We ran r²SCAN on the In_V defect in C15 V2Ta [Fd-3m] (substitution level 1/16) and found that its substitution energy is 0.46 eV. When orthorhombic Al4AuRu3 [Pmmm] is calculated with rVV10, the density of states within about 0.4 eV of the Fermi level is 0.280 states/eV per atom.